r2SCAN+rVV10 run on hydroxylated α-cristobalite SiO2(101) with 4.9 single silanols per nm², reaction O-VOCl2* + H → O-VOCl* + HCl (ligand's removal by a hydrogen atom; following O-H* + VOCl3 → O-VOCl2* + HCl; the grafted V is bonded to one O of the surface), 1.63 nm² cell finished: TS distance between the H and Cl atoms that become bonded = 2.27 angstrom, d(V–Cl) at the TS (bond cleaved) = 2.15 angstrom, lower bound on ν_imag at the transition state = 317 cm⁻¹
r2SCAN+rVV10 run on OH-terminated anatase TiO2(001) with 4.7 terminal OH groups per nm², reaction O-H* + ZrCl4 → O-ZrCl3* + HCl (first ligand exchange), 1.28 nm² cell finished: TS distance between the H and Cl atoms that become bonded = 1.64 angstrom, TS distance between the Zr and O atoms that become bonded = 2.04 angstrom, d(O–H) at the TS (bond cleaved) = 1.12 angstrom, d(Zr–Cl) at the TS (bond cleaved) = 3.47 angstrom, lower bound on ν_imag at the transition state = 81 cm⁻¹